transition-state theory on optB88-vdW//r²SCAN+rVV10 gives the reaction HfCl4 → HfCl3* + Cl* at a full inhibitor layer of (dimethylamino)trimethylsilane (bound by SiMe3(NMe2) + H* → SiC3H9* + C2H7N; 2.8 per nm²) on hydroxyl-covered wurtzite ZnO(0001) (bridging OH coverage 5.6 nm⁻²) (1.44 nm² cell, gas at 10 Pa) (remark: not checked against measurements; a product has no bond to the surface, and might desorb; a surface atom is drawn up, over an unknown barrier; the polar slab has an unscreened field; the product can fall back, so it assumes a further step that takes 1 s; with estimated vibrations) a log10 of the net rate per site in s⁻¹, ignoring competing reactions (150 °C) of -11.2, a log10 of the net rate per site in s⁻¹, ignoring competing reactions (250 °C) of -9.3 and a log10 of the net rate per site in s⁻¹, ignoring competing reactions (350 °C) of -8.6.
transition-state theory on r²SCAN+rVV10 predicts that the reaction O-H* + SiMe2(NMe2)2 → O-SiMe2(NMe2)* + HNMe2 (SiMe2(NMe2)2 = bis(dimethylamino)dimethylsilane) on wurtzite CoO(0001) with 5.7 bridging OH per nm² (a model of cobalt's native oxide) (1.40 nm² cell, gas at 10 Pa) (remark: this method missed its lab check on sticking probabilities; a lower path may exist; includes a rearrangement of the surface; with estimated vibrations) has a log10 of the net rate per site in s⁻¹, ignoring competing reactions (150 °C) of -4.3, a log10 of the net rate per site in s⁻¹, ignoring competing reactions (250 °C) of -4.1, a log10 of the net rate per site in s⁻¹, ignoring competing reactions (350 °C) of -3.9 and a log10 of the net rate per site in s⁻¹, ignoring competing reactions (450 °C) of -3.7.
transition-state theory on r²SCAN+rVV10 predicts that the reaction O-H* + Ru(EtCp)(dmpd) → O-Ru(dmpd)* + EtCpH (Ru(EtCp)(dmpd) = (2,4-dimethylpentadienyl)(ethylcyclopentadienyl)ruthenium) on OH-terminated amorphous Al2O3 (7.2 OH nm⁻²) (1.11 nm² cell, gas at 10 Pa) (remark: this method missed its lab check on sticking probabilities; crowded by its periodic images; one patch of a glass that a learned potential made; the slab has a lower form) has a log10 of the net rate per site in s⁻¹, ignoring competing reactions (150 °C) of -13.8, a log10 of the net rate per site in s⁻¹, ignoring competing reactions (250 °C) of -10.3, a log10 of the net rate per site in s⁻¹, ignoring competing reactions (350 °C) of -8.0 and a log10 of the net rate per site in s⁻¹, ignoring competing reactions (450 °C) of -6.4.
transition-state theory on optB88-vdW//r²SCAN+rVV10 predicts that the reaction Ru(EtCp)(dmpd) → C14H19Ru* + H* (by C-H scission; Ru(EtCp)(dmpd) = (2,4-dimethylpentadienyl)(ethylcyclopentadienyl)ruthenium) at a full inhibitor layer of aniline (bound by aniline → C6H6N* + ½ H2; 5.4 per nm²), less one molecule per cell, on bare Cu(111) surface (1.48 nm² cell, gas at 10 Pa) (remark: not checked against measurements; a structure isn't fully relaxed; a surface atom is drawn up, over an unknown barrier; from a constrained structure, not a true saddle; the final products' energy is unknown; with estimated vibrations) has a log10 of the net rate per site in s⁻¹, ignoring competing reactions (150 °C) of -26.7, a log10 of the net rate per site in s⁻¹, ignoring competing reactions (250 °C) of -21.8 and a log10 of the net rate per site in s⁻¹, ignoring competing reactions (350 °C) of -18.4.
transition-state theory on optB88-vdW//r²SCAN+rVV10 predicts that the reaction [C2H3O2]* + Ru(acac)2(CO)2 → [C2H3O2]Ru(acac)2(CO)* + CO (Ru(acac)2(CO)2 = bis(acetylacetonato)dicarbonylruthenium) at a full inhibitor layer of acetic acid (bound by AcOH + OH* → C2H3O2* + H2O; 0.7 per nm²) on model SiOCH: methylated a-SiO2, 2.8 Si-CH3 nm⁻², 1.4 OH nm⁻² (1.45 nm² cell, gas at 10 Pa) (remark: not checked against measurements; crowded by its periodic images; one patch of a glass that a learned potential made; the slab may have a lower form; with estimated vibrations) has a log10 of the net rate per site in s⁻¹, ignoring competing reactions (150 °C) of -22.6, a log10 of the net rate per site in s⁻¹, ignoring competing reactions (250 °C) of -18.8 and a log10 of the net rate per site in s⁻¹, ignoring competing reactions (350 °C) of -16.3.
transition-state theory on rev-vdW-DF2//r²SCAN+rVV10 gives the reaction MoOCl4 → MoOCl3* + Cl* (with one of the surface's O pulled off it and onto the Mo in the product's settled form) on amorphous HfO2 with 6.7 F per nm² (1.19 nm² cell, gas at 10 Pa) (remark: this method missed its lab check on sticking probabilities; a lower path may exist; an unconfirmed saddle; one patch of a glass that a learned potential made; the product can fall back, so it assumes a further step that takes 1 s; the slab has a lower form; with estimated vibrations) a log10 of the net rate per site in s⁻¹, ignoring competing reactions (150 °C) of 1.4, a log10 of the net rate per site in s⁻¹, ignoring competing reactions (250 °C) of 0.8, a log10 of the net rate per site in s⁻¹, ignoring competing reactions (350 °C) of -1.3 and a log10 of the net rate per site in s⁻¹, ignoring competing reactions (450 °C) of -2.8.
transition-state theory on HSE06-D3(BJ)//r²SCAN+rVV10 predicts that the reaction Ru(EtCp)2 → Ru(EtCp)* + EtCp* (with further changes of bonds, opening one of the surface's Si-Ge bonds; Ru(EtCp)2 = bis(ethylcyclopentadienyl)ruthenium) on Si0.5Ge0.5(100), with OH on each dimer's Si and H on its Ge, on alternate sides of the row (1.22 nm² cell, gas at 10 Pa) (remark: r2SCAN+rVV10 missed its lab check on sticking probabilities; a higher saddle may lie on the way; crowded by its periodic images; one random arrangement of the alloy; other bonds change too; the product can fall back, so it assumes a further step that takes 1 s; with estimated vibrations) has a log10 of the net rate per site in s⁻¹, ignoring competing reactions (150 °C) of -32.2, a log10 of the net rate per site in s⁻¹, ignoring competing reactions (250 °C) of -26.6, a log10 of the net rate per site in s⁻¹, ignoring competing reactions (350 °C) of -24.3 and a log10 of the net rate per site in s⁻¹, ignoring competing reactions (450 °C) of -22.9.
transition-state theory on optB88-vdW//r²SCAN+rVV10 gives the reaction Mo(NMe2)3* + H2 → MoH(NMe2)2* + HNMe2 on amorphous MoO3 with 4.1 OH per nm² (a model of molybdenum's native oxide), carrying the product of O-H* + Mo(NMe2)4 → O-Mo(NMe2)3* + HNMe2 (1.46 nm² cell, gas at 10 Pa) (remark: not checked against measurements; a spin crossing wasn't calculated; a structure isn't fully relaxed; includes a rearrangement of the surface; its electronic state is in doubt; one patch of a glass that a learned potential made; the precursor's own reaction is doubtful) a log10 of the net rate per site in s⁻¹, ignoring competing reactions (150 °C) of -9.3, a log10 of the net rate per site in s⁻¹, ignoring competing reactions (250 °C) of -7.2, a log10 of the net rate per site in s⁻¹, ignoring competing reactions (350 °C) of -5.7 and a log10 of the net rate per site in s⁻¹, ignoring competing reactions (450 °C) of -4.6.